Computed values

compound & space group & case & method & remark & ⁷³Ge isotropic HF parameter a [MHz] & uniaxial part (A∥ − A_iso)/2 of the Ge-73 hyperfine tensor [MHz] \\
\hline
diamond-cubic Ge & Fd-3m & interstitial Mn, at the measured lattice, charge +2, spin 5/2, about Td symmetry, nucleus: Ge with 4 Ge at 2.44 to 2.45 Å, 5.02 Å from the atom with the most spin, mean of 4 alike & PBEsol on HSE06 geometries & the isotropic part lacks core polarization & -1.02 & -0.28 \\